Computed values

formula; space group; functional; volume [Å3/atom]
Ni3Fe8Co; P2/m; DFT-PBEsol; 11.1